Computed values

## amorphous indium zinc oxide with an atomic In:Zn ratio of 1:1, O atom (bonded to 2 In and 2 Zn; 3.38 Å from the defect) at an O vacancy with one H 2.3 Å away (charge -1; as H on metal; the missing O was bonded to 1 In and 3 Zn; the metals nearest to the vacant site are In at 1.5 Å, Zn at 1.7 Å, Zn at 1.9 Å, Zn at 2.4 Å and Zn at 3.4 Å)
r2SCAN results
remark: such values missed their lab check; a learned potential made the glass; it may ionize in a larger cell; metals trap two of the electrons, and in HSE06 such forms are almost never as stable as charge +1
¹⁷O C_Q: 2.76 MHz
electric-field-gradient (EFG) asymmetry η: 0.39

## single gas-phase pair of neutral La and Pb atoms, lowest state identified, spin-unrestricted SCF
scalar-relativistic r²SCAN results
⟨S²⟩ at 1.5 Å: 0.76
⟨S²⟩ at 1.6 Å: 0.76
⟨S²⟩ at 1.8 Å: 0.76
⟨S²⟩ at 2 Å: 0.76
⟨S²⟩ at 2.2 Å: 0.76
⟨S²⟩ at 2.4 Å: 0.77